First-principles data

According to rev-vdW-DF2, solid Os(C10H16)(cod) (C10H16 has SMILES C=C[CH-]CCC(C)=C([CH2-])C) (molecular crystal, space group Pbca, 8 formula units per primitive cell, hypothetical packing copied from the Ru analogue) has a mean Os-C bond length of 2.228 Å, a shortest intermolecular C-H contact of 2.66 Å, a shortest intermolecular H-H contact of 2.13 Å and a shortest intermolecular C-C contact of 3.51 Å.